Calculated properties

monoclinic InGa$_{5}$Se$_{5}$S (Cm), pressure: 1 GPa
functional: DFT-LDA
theoretical direct band gap: 0.667 eV